DFT results

r2SCAN+rVV10//rev-vdW-DF2 gives the elementary step CH<sub>3</sub>OH* → CH<sub>2</sub>OH* + H* on O-covered Rh(111) with 11.9 preadsorbed O atoms per nm² (1.01 nm² cell) (remark: the same calculation in rev-vdW-DF2 missed its lab check on clean surfaces' barriers; the barrier may be too high, as the path starts above the reactants' lowest state; the slab's lower magnetic state isn't used) an activation barrier from the adsorbed reactant of 1.09 eV and an energy of the transition state less that on the clean surface, both relative to the gas of 0.24 eV.